Calculations on zinc chromite in Fd-3m with PBEsol+U, on the crystal relaxed again in that, with a U of 2.8 eV on Cr yield an ω_max(Γ) with LO-TO splitting of 686 cm⁻¹.
Calculations on terbium orthophosphate in I4_1/amd with r2SCAN, harmonic yield an ω_max(Γ) with LO-TO splitting of 1183 cm⁻¹.
With revPBE+D3, we obtain for Aurivillius-phase strontium bismuth niobium oxide in Cmc2_1 an ω_max(Γ) with LO-TO splitting of 864 cm⁻¹.
With PBE+U, we obtain for tungsten(VI) oxytetrachloride in I4 an ω_max(Γ) with LO-TO splitting of 882 cm⁻¹.
With r2SCAN0, we obtain for bromargyrite (silver(I) bromide) an ω_max(Γ) with LO-TO splitting of 131 cm⁻¹ and a wavenumber of the LO mode at the zone centre of 131 cm⁻¹. In the lab, it shows a zone-centre LO phonon of 138 cm⁻¹ (NaCl type).
Calculations on ilmenite NiTiO3 in R-3 with PBEsol, harmonic, on the crystal relaxed again in that yield an ω_max(Γ) with LO-TO splitting of 674 cm⁻¹.
Calculations on rock-salt barium monoxide in Fm-3m with r2SCAN0 yield an ω_max(Γ) with LO-TO splitting of 422 cm⁻¹ and a wavenumber of the LO mode at the zone centre of 422 cm⁻¹. In the lab, BaO (Fm-3m) shows a zone-centre LO phonon of 13.02 THz, or 434.3 cm⁻¹ (rock salt, 300 K, inelastic neutron scattering).
With optB88-vdW, we obtain for Sn4As3 in R-3m (remark: the same as without the splitting, since it is a metal in optB88-vdW) an ω_max(Γ) with LO-TO splitting of 163 cm⁻¹.
With r2SCAN+D4, we obtain for spinel zinc manganese oxide (remark: with HSE06's ε∞) an ω_max(Γ) with LO-TO splitting of 734 cm⁻¹.
With OFR2, we obtain for AlTi4N3 MAX phase (remark: the same as without the splitting, since it is a metal in OFR2) an ω_max(Γ) with LO-TO splitting of 614 cm⁻¹.
With RPBE, we obtain for rock-salt PbTe in Fm-3m an ω_max(Γ) with LO-TO splitting of 105 cm⁻¹ and a wavenumber of the LO mode at the zone centre of 105 cm⁻¹. Experimentally, it has a zone-centre LO phonon of 110 cm⁻¹.
With RPBE, we obtain for diamond cubic elemental silicon an ω_max(Γ) with LO-TO splitting of 499 cm⁻¹. In the lab, it shows a zone-centre LO phonon of 15.53 THz (degenerate LO and TO at zone centre).
Calculations on 3R-LaCuO2 with DFT-PBEsol yield an ω_max(Γ) with LO-TO splitting of 695 cm⁻¹.
With r2SCAN+D4, we obtain for B1 calcium sulphide an ω_max(Γ) with LO-TO splitting of 354 cm⁻¹ and a wavenumber of the LO mode at the zone centre of 354 cm⁻¹. Experimentally, it has a zone-centre LO phonon of 342 cm⁻¹.
Calculations on 1T-zirconium(IV) selenide in P-3m1 with r2SCANh yield an ω_max(Γ) with LO-TO splitting of 266 cm⁻¹.
Calculations on CrBr3 in R-3 with PBE+D3 (remark: D3 may have made this false) yield an ω_max(Γ) with LO-TO splitting of 302 cm⁻¹.
Calculations on rock-salt chromium mononitride with rVV10 (remark: the same as without the splitting, since it is a metal in rVV10) yield an ω_max(Γ) with LO-TO splitting of 521 cm⁻¹.
With LAK, we obtain for SrFe2As2 in I4/mmm (remark: the same as without the splitting, since it is a metal in LAK) an ω_max(Γ) with LO-TO splitting of 245 cm⁻¹.
Calculations on 1T-vanadium(IV) selenide with r2SCAN+rVV10, harmonic (remark: the same as without the splitting, since it is a metal in r²SCAN+rVV10) yield an ω_max(Γ) with LO-TO splitting of 315 cm⁻¹.
With r2SCANh, we obtain for cubic cuprous nitride an ω_max(Γ) with LO-TO splitting of 687 cm⁻¹ and a wavenumber of the LO mode at the zone centre of 687 cm⁻¹.
With DFT-HSE06, we obtain for perovskite NGO an ω_max(Γ) with LO-TO splitting of 697 cm⁻¹.
With revPBE+D3, we obtain for Ba2CuTeO6 in C2/m an ω_max(Γ) with LO-TO splitting of 647 cm⁻¹.
With B3LYP, we obtain for KI in Fm-3m an ω_max(Γ) with LO-TO splitting of 125 cm⁻¹ and a wavenumber of the LO mode at the zone centre of 125 cm⁻¹. In the lab, it shows a zone-centre LO phonon of 139 cm⁻¹ (cubic).
Calculations on rock-salt EuS in Fm-3m with vdW-DF2 (remark: the same as without the splitting, since it is a metal in vdW-DF2) yield an ω_max(Γ) with LO-TO splitting of 176 cm⁻¹. Experiment gives it a zone-centre LO phonon of 266.5 cm⁻¹ (cubic, IR measurement).